Compound, Space group, Case, Theory, Remark, Result
InSnSb, P3m1, -, r2SCAN, -, a-axis length 4.308 Å; unit-cell edge length c 5.495 Å; mass per unit volume 6.681 g cm⁻³; mean nearest-neighbor separation 3.022 Å; mean bond length at the Sb site for 6-fold coordination 3.043 Å
Sn4GeSi9, Cm, "neutral Si vacancy defect (site 8 of 9), 42-atom supercell, referenced to the pure elements", PET-OMAD-S (machine-learned potential), doubtful: a label or description may not fit the structure that was computed, formation energy E_f 1.2 eV
BaPtSi3, I4mm, "(100) slab, slab thickness = 11.0 Å", PBEsol, -, surface energy 1.0 J/m^2
CaIrSn, P4/nmm, -, PBEsol, -, atomic volume 23 Å³/atom
Ga3Al2P4Sb, R3m, -, r2SCAN+SOC, doubtful: it includes the strain energy of another functional's geometry, E_f -0.5 eV per atom
Gd2ZrO5, Cmcm, "(001) surface, 10.9 Å film", r2SCAN, -, ionisation energy 4.2 eV
Sc4PdAu2Ga, R-3m, "In substituting for Ga, substitution level 1/4", LDA, doubtful: it includes the strain energy of another functional's geometry, substitution energy 0.4 eV
Pt2Sn3, P63/mmc, -, vdW-DF3-opt2, -, density of states within about 0.4 eV of the Fermi energy 0.349 states/eV per atom